Simulation summary

compound & space group & method & E$_{form}$ [eV/atom] \\
\hline
Sr3LaWN5 & P21/c & r²SCAN & -1.2 \\
Y$_2$BiO$_5$ & P2$_1$/c, no. 14 & r2SCAN+rVV10 & -2.9 \\